First-principles data

Crystal & Space group & Case & Method & Remark & Result \\
\hline
θ-Al2O3 & C2/m & vacancy of Al, on the Al site with 4 O neighbours at a mean 1.77 Å, net spin 3 μB at charge 0 and 2 μB at charge -1 & DD-r²SCAN & the spin is unsure; such values missed their lab check & E$_{em}$ for electron capture at q = 0 (vertical, if radiative) 4.59 eV; vertical excitation energy from the defect level to the CBM, initial charge state -1 7.87 eV; vertical emission energy for recombination of a valence band hole with the defect in charge state -1 0.79 eV; vertical absorption energy for exciting a valence band electron to the defect at charge 0 4.06 eV \\
an extra W atom in amorphous SiO2 of ordinary density, built by bond switching & - & charge +2, Fermi level at mid-gap, mean over cells' lowest sites & PBEsol on r²SCAN geometries & not checked against measurements; the glass is a bond-switching model & solution energy relative to bulk W 7.66 eV; solution energy with a gas-phase W atom as reference -1.48 eV \\